{"formula": "WCuIrRh", "sg": "I-4m2", "xc": "GGA-PBEsol", "electronic density of states near the Fermi level (within about 0.2 eV) [states/eV per atom]": 0.434, "mean Fermi speed [10⁵ m/s]": 5.772, "GH [GPa]": 127.2, "modulus of elasticity (Hill average) [GPa]": 335.2, "elastic constant C11 [GPa]": 398.1, "elastic constant C12 [GPa]": 246.1}
{"formula": "V2Se5", "sg": "C2/c", "xc": "GGA-PBEsol", "mean atomic volume [A^3/atom]": 20.3}
{"formula": "ScZn₂SbS₅O", "sg": "P1", "xc": "SCAN+rVV10", "remark": "doubtful", "reciprocal of the direction-averaged inverse hole effective mass [m_e]": 1.083}
{"formula": "Al₂In₂BiAsSb₂", "sg": "Fmm2", "xc": "GGA-PBEsol", "softest optical mode frequency at q = 0 (negative if unstable) [cm⁻¹]": 41.45}
{"formula": "Ca₂CrSbO₆", "sg": "C2/m", "xc": "PBEsol+DMFT", "maximum PM-phase persistent d-shell moment [μB]": 2.918, "maximum instantaneous local moment of a d shell [μB]": 3.058}
{"formula": "MgCdZnTe₂Se", "sg": "C2", "xc": "AM05", "reciprocal of the direction-averaged inverse hole effective mass [m_e]": 0.270, "formation energy referenced to the Imm2 phases of MgCdZnSe₃ and MgCdZnTe₃ [meV/atom]": 17.06}
{"formula": "RhAu", "sg": "I41/amd", "case": "on the lattice of RhPt", "xc": "PBEsol+DMFT", "maximum PM-phase persistent d-shell moment [μB]": 0.297, "maximum instantaneous local moment of a d shell [μB]": 1.264, "QP mass enhancement": 1.325}
{"formula": "InGa₃Se₄I₄", "sg": "P1", "xc": "HSE06+D3(BJ)", "ΔEf [eV per atom]": -0.77}
{"formula": "Ca6Se5", "sg": "C2/m", "xc": "MACE-MPA-0+D3(BJ) (machine-learned potential)", "ΔEf [eV per atom]": -1.87}
{"formula": "PtPd6Au", "sg": "Fm-3m", "xc": "r²SCAN", "mean atomic volume [A^3/atom]": 15.2}
{"formula": "LaInF₆", "sg": "Fm-3m", "case": "+2% biaxial strain in the (001) plane", "xc": "vdW-DF3-opt1", "softest optical mode frequency at q = 0 (negative if unstable) [cm⁻¹]": 40.12}
{"formula": "LiAuH2", "sg": "R-3m", "case": "-3% uniaxial strain along [11-20]", "xc": "HSE06", "softest optical mode frequency at q = 0 (negative if unstable) [cm⁻¹]": 211.3}
{"formula": "SnGeN₂", "sg": "I-42d", "xc": "HSE06", "remark": "without LO-TO splitting", "maximum zone-center phonon frequency (no LO-TO splitting) [cm⁻¹]": 820}
{"formula": "Sc₂TiGaO", "sg": "P4/mmm", "xc": "HSE06", "softest optical mode frequency at q = 0 (negative if unstable) [cm⁻¹]": 127.8}
{"formula": "AgZnGaS₃", "sg": "Cm", "xc": "GGA-PBEsol", "compression modulus [GPa]": 74}
{"formula": "BaCaZn₂Si₂", "sg": "P-3m1", "xc": "r²SCAN", "remark": "without LO-TO splitting", "maximum zone-center phonon frequency (no LO-TO splitting) [cm⁻¹]": 293}
{"formula": "AgAl₂O₃Br", "sg": "Cm", "xc": "r²SCAN+D3(BJ)", "calculated Eg^dir [eV]": 1.261}
{"formula": "Sr₂AuBi", "sg": "Fm-3m", "xc": "LDA", "calculated Eg^dir [eV]": 0.321}
{"formula": "MgLa2SiO6", "sg": "R-3", "xc": "SCAN0", "calculated Eg^dir [eV]": 6.747}
{"formula": "MnV₄W", "sg": "F-43m", "xc": "r²SCAN", "electronic density of states near the Fermi level (within about 0.2 eV) [states/eV per atom]": 0.720, "spin polarisation in the vicinity of the Fermi level [%]": 69.77, "largest local magnetic moment (spin contribution) [μB]": 3.552}
{"formula": "MgZn₄SeTe₄", "sg": "R3m", "xc": "HSE06", "D_calc [g/cc]": 5.064, "nearest-neighbor distance averaged over all atoms [Å]": 2.618, "unit-cell parameter a [Å]": 4.322, "lattice parameter c [Å]": 53.22, "mean distance between the magnesium site and the 4 closest atoms [Å]": 2.744}
{"formula": "Na₂HgSiS₄", "sg": "I-42m", "case": "-4.5% uniaxial strain along [110]", "xc": "GGA-PBEsol", "E_strain [meV/atom]": 9.818, "σ_uniaxial (tensile > 0) [GPa]": -2.904}
{"formula": "TaPt₂", "sg": "Immm", "xc": "HSEsol", "calculated energy gap [eV]": 0.00}
{"formula": "SnSi₅", "sg": "Imm2", "xc": "r²SCAN", "remark": "doubtful", "electron band mass [m_e]": 0.26}